Calculated properties

At the DFT-r2SCAN level, CaScAuZn [P4mm, #99] shows a plasma energy of 4.34 eV, an RMS Fermi velocity of 5.21 ×10⁵ m/s, a λ × ρ0 of 14.1 ×10⁻¹⁶ Ω m², an ωp,min of 3.30 eV, a Drude plasma energy (maximum over directions) of 4.77 eV and a ρλ along the most favorable axis of 12.3 ×10⁻¹⁶ Ω m².

At the DFT-r2SCAN level, LaNb2N3 [Immm, #71] shows a plasma energy of 4.36 eV, an RMS Fermi velocity of 4.92 ×10⁵ m/s, a λ × ρ0 of 13.9 ×10⁻¹⁶ Ω m², an ωp,min of 3.33 eV, a Drude plasma energy (maximum over directions) of 5.76 eV and a ρλ along the most favorable axis of 8.47 ×10⁻¹⁶ Ω m².

At the DFT-r2SCAN level, TaAgAu [P4/nmm, #129] shows a plasma energy of 5.43 eV, an RMS Fermi velocity of 7.54 ×10⁵ m/s, a λ × ρ0 of 13.3 ×10⁻¹⁶ Ω m², an ωp,min of 3.88 eV, a Drude plasma energy (maximum over directions) of 6.06 eV and a ρλ along the most favorable axis of 10.6 ×10⁻¹⁶ Ω m².

According to DFT-r2SCAN, Sc4GaO [Cmcm, #63] has a plasma energy of 2.32 eV, an RMS Fermi velocity of 2.38 ×10⁵ m/s, a λ × ρ0 of 23.2 ×10⁻¹⁶ Ω m², an ωp,min of 1.82 eV, a Drude plasma energy (maximum over directions) of 2.59 eV and a ρλ along the most favorable axis of 18.4 ×10⁻¹⁶ Ω m².

According to DFT-r2SCAN, Ti2Ni [I4/mcm] has a plasma energy of 2.16 eV, an RMS Fermi velocity of 1.65 ×10⁵ m/s, a λ × ρ0 of 18.9 ×10⁻¹⁶ Ω m², an ωp,min of 2.00 eV, a Drude plasma energy (maximum over directions) of 2.45 eV and a ρλ along the most favorable axis of 16.3 ×10⁻¹⁶ Ω m².

At the DFT-r2SCAN level, Ti3Fe4As4 [Pm, #6] shows a plasma energy of 1.08 eV, an RMS Fermi velocity of 1.29 ×10⁵ m/s, a λ × ρ0 of 59.5 ×10⁻¹⁶ Ω m², an ωp,min of 0.92 eV, a Drude plasma energy (maximum over directions) of 1.15 eV and a ρλ along the most favorable axis of 51.9 ×10⁻¹⁶ Ω m².

According to DFT-r2SCAN, BaTaS3 [Pm-3m, #221] has a plasma energy of 4.28 eV, an RMS Fermi velocity of 8.01 ×10⁵ m/s and a λ × ρ0 of 21.5 ×10⁻¹⁶ Ω m².

According to DFT-r2SCAN, Pd6CuBi [P4/mmm] has a plasma energy of 3.38 eV, an RMS Fermi velocity of 3.06 ×10⁵ m/s, a λ × ρ0 of 15.9 ×10⁻¹⁶ Ω m², an ωp,min of 3.04 eV, a Drude plasma energy (maximum over directions) of 3.98 eV and a ρλ along the most favorable axis of 10.8 ×10⁻¹⁶ Ω m².

According to DFT-r2SCAN, CsSr(CO3)2 [C2/c, #15] has a plasma energy of 0.58 eV, an RMS Fermi velocity of 0.70 ×10⁵ m/s, a λ × ρ0 of 110 ×10⁻¹⁶ Ω m², an ωp,min of 0.36 eV, a Drude plasma energy (maximum over directions) of 0.71 eV and a ρλ along the most favorable axis of 75.8 ×10⁻¹⁶ Ω m².

At the DFT-r2SCAN level, Ta5Zn [Cmmm, #65] shows a plasma energy of 4.61 eV, an RMS Fermi velocity of 3.82 ×10⁵ m/s, a λ × ρ0 of 9.44 ×10⁻¹⁶ Ω m², an ωp,min of 3.64 eV, a Drude plasma energy (maximum over directions) of 5.83 eV and a ρλ along the most favorable axis of 6.12 ×10⁻¹⁶ Ω m².

At the r2SCAN+rVV10 level, Ce2SeCl2 [R-3m, #166] shows a plasma energy of 1.91 eV, an RMS Fermi velocity of 2.47 ×10⁵ m/s, a λ × ρ0 of 35.7 ×10⁻¹⁶ Ω m², an ωp,min of 0.16 eV, a Drude plasma energy (maximum over directions) of 2.33 eV and a ρλ along the most favorable axis of 23.9 ×10⁻¹⁶ Ω m².

According to DFT-r2SCAN, La5Al [Cmmm, #65] has a plasma energy of 3.39 eV, an RMS Fermi velocity of 3.55 ×10⁵ m/s, a λ × ρ0 of 16.2 ×10⁻¹⁶ Ω m², an ωp,min of 3.24 eV, a Drude plasma energy (maximum over directions) of 3.61 eV and a ρλ along the most favorable axis of 14.2 ×10⁻¹⁶ Ω m².

According to DFT-r2SCAN, Ag6InGa8 [R-3, #148] has a plasma energy of 5.34 eV, an RMS Fermi velocity of 8.14 ×10⁵ m/s, a λ × ρ0 of 15.1 ×10⁻¹⁶ Ω m², an ωp,min of 4.01 eV, a Drude plasma energy (maximum over directions) of 5.89 eV and a ρλ along the most favorable axis of 12.7 ×10⁻¹⁶ Ω m².

At the DFT-r2SCAN level, Nb3CuC [Cmcm, #63] shows a plasma energy of 3.16 eV, an RMS Fermi velocity of 2.63 ×10⁵ m/s, a λ × ρ0 of 14.1 ×10⁻¹⁶ Ω m², an ωp,min of 2.21 eV, a Drude plasma energy (maximum over directions) of 4.06 eV and a ρλ along the most favorable axis of 9.41 ×10⁻¹⁶ Ω m².

At the DFT-r2SCAN level, SmOs2Si2 [I4/mmm] shows a plasma energy of 4.80 eV, an RMS Fermi velocity of 5.48 ×10⁵ m/s, a λ × ρ0 of 12.6 ×10⁻¹⁶ Ω m², an ωp,min of 4.18 eV, a Drude plasma energy (maximum over directions) of 5.86 eV and a ρλ along the most favorable axis of 9.02 ×10⁻¹⁶ Ω m².

At the DFT-r2SCAN level, Ti3Ni2Zn3 [P-62m] shows a plasma energy of 3.68 eV, an RMS Fermi velocity of 3.21 ×10⁵ m/s, a λ × ρ0 of 11.9 ×10⁻¹⁶ Ω m², an ωp,min of 2.80 eV, a Drude plasma energy (maximum over directions) of 4.99 eV and a ρλ along the most favorable axis of 6.90 ×10⁻¹⁶ Ω m².

At the DFT-r2SCAN level, Ni2Cu8Zn [C2/m] shows a plasma energy of 6.64 eV, an RMS Fermi velocity of 6.99 ×10⁵ m/s, a λ × ρ0 of 8.07 ×10⁻¹⁶ Ω m², an ωp,min of 6.34 eV, a Drude plasma energy (maximum over directions) of 6.88 eV and a ρλ along the most favorable axis of 7.85 ×10⁻¹⁶ Ω m².

According to DFT-r2SCAN, Y3Sc2Rh3 [Cmcm, #63] has a plasma energy of 2.13 eV, an RMS Fermi velocity of 2.43 ×10⁵ m/s, a λ × ρ0 of 29.8 ×10⁻¹⁶ Ω m², an ωp,min of 1.62 eV, a Drude plasma energy (maximum over directions) of 2.37 eV and a ρλ along the most favorable axis of 25.1 ×10⁻¹⁶ Ω m².

According to DFT-r2SCAN, Ca5GeSi2 [I4/mcm, #140] has a plasma energy of 0.81 eV, an RMS Fermi velocity of 1.82 ×10⁵ m/s, a λ × ρ0 of 170 ×10⁻¹⁶ Ω m², an ωp,min of 0.75 eV, a Drude plasma energy (maximum over directions) of 0.84 eV and a ρλ along the most favorable axis of 166 ×10⁻¹⁶ Ω m².

According to r2SCAN+rVV10, TaPdTe5 [Cmcm, #63] has a plasma energy of 3.43 eV, an RMS Fermi velocity of 7.48 ×10⁵ m/s, a λ × ρ0 of 33.1 ×10⁻¹⁶ Ω m², an ωp,min of 0.92 eV, a Drude plasma energy (maximum over directions) of 4.50 eV and a ρλ along the most favorable axis of 21.2 ×10⁻¹⁶ Ω m².

At the DFT-r2SCAN level, PtCrO4 [I41md] shows a plasma energy of 2.15 eV, an RMS Fermi velocity of 2.43 ×10⁵ m/s, a λ × ρ0 of 27.2 ×10⁻¹⁶ Ω m², an ωp,min of 2.13 eV, a Drude plasma energy (maximum over directions) of 2.18 eV and a ρλ along the most favorable axis of 21.1 ×10⁻¹⁶ Ω m².

According to r2SCAN+rVV10, PtSn5Se4 [I4/mmm] has a plasma energy of 3.82 eV, an RMS Fermi velocity of 7.59 ×10⁵ m/s, a λ × ρ0 of 28.3 ×10⁻¹⁶ Ω m², an ωp,min of 2.26 eV, a Drude plasma energy (maximum over directions) of 4.40 eV and a ρλ along the most favorable axis of 22.7 ×10⁻¹⁶ Ω m².

At the DFT-r2SCAN level, V2CrFe [P4/mmm] shows a plasma energy of 4.24 eV, an RMS Fermi velocity of 4.36 ×10⁵ m/s, a λ × ρ0 of 13.0 ×10⁻¹⁶ Ω m², an ωp,min of 4.12 eV, a Drude plasma energy (maximum over directions) of 4.30 eV and a ρλ along the most favorable axis of 12.6 ×10⁻¹⁶ Ω m².

At the DFT-r2SCAN level, VNi2Ir2 [C2/m, #12] shows a plasma energy of 4.30 eV, an RMS Fermi velocity of 2.59 ×10⁵ m/s, a λ × ρ0 of 7.97 ×10⁻¹⁶ Ω m², an ωp,min of 4.03 eV, a Drude plasma energy (maximum over directions) of 4.63 eV and a ρλ along the most favorable axis of 7.44 ×10⁻¹⁶ Ω m².

At the DFT-r2SCAN level, Mn5Rh6Ge [Immm, #71] shows a plasma energy of 3.06 eV, an RMS Fermi velocity of 3.53 ×10⁵ m/s, a λ × ρ0 of 20.7 ×10⁻¹⁶ Ω m², an ωp,min of 1.70 eV, a Drude plasma energy (maximum over directions) of 3.78 eV and a ρλ along the most favorable axis of 14.9 ×10⁻¹⁶ Ω m².

According to DFT-r2SCAN, SrMg9Al2 [I41/amd] has a plasma energy of 3.30 eV, an RMS Fermi velocity of 4.33 ×10⁵ m/s, a λ × ρ0 of 21.3 ×10⁻¹⁶ Ω m², an ωp,min of 3.08 eV, a Drude plasma energy (maximum over directions) of 3.70 eV and a ρλ along the most favorable axis of 18.5 ×10⁻¹⁶ Ω m².

According to DFT-r2SCAN, CaYAl4 [F-43m, #216] has a plasma energy of 4.34 eV, an RMS Fermi velocity of 5.40 ×10⁵ m/s and a λ × ρ0 of 15.6 ×10⁻¹⁶ Ω m².

According to DFT-r2SCAN, Dy3SnC [Pm-3m, #221] has a plasma energy of 3.30 eV, an RMS Fermi velocity of 4.93 ×10⁵ m/s and a λ × ρ0 of 22.4 ×10⁻¹⁶ Ω m².

At the DFT-r2SCAN level, C15 ScFe2 shows a plasma energy of 3.56 eV, an RMS Fermi velocity of 3.35 ×10⁵ m/s, a λ × ρ0 of 15.1 ×10⁻¹⁶ Ω m² and a transport spin polarization Pt of 39 %.

At the DFT-r2SCAN level, CaScSe2 [P4/nmm, #129] shows a plasma energy of 3.19 eV, an RMS Fermi velocity of 5.08 ×10⁵ m/s, a λ × ρ0 of 25.7 ×10⁻¹⁶ Ω m², an ωp,min of 0.82 eV, a Drude plasma energy (maximum over directions) of 3.86 eV and a ρλ along the most favorable axis of 17.8 ×10⁻¹⁶ Ω m².

According to r2SCAN+rVV10, PdSeS [P3m1, #156] has a plasma energy of 3.58 eV, an RMS Fermi velocity of 5.08 ×10⁵ m/s, a λ × ρ0 of 20.4 ×10⁻¹⁶ Ω m², an ωp,min of 3.42 eV, a Drude plasma energy (maximum over directions) of 3.66 eV and a ρλ along the most favorable axis of 20.1 ×10⁻¹⁶ Ω m².

According to DFT-r2SCAN, NiPt2Ag [R-3m, #166] has a plasma energy of 6.90 eV, an RMS Fermi velocity of 6.36 ×10⁵ m/s, a λ × ρ0 of 7.67 ×10⁻¹⁶ Ω m², an ωp,min of 5.30 eV, a Drude plasma energy (maximum over directions) of 7.58 eV and a ρλ along the most favorable axis of 6.46 ×10⁻¹⁶ Ω m².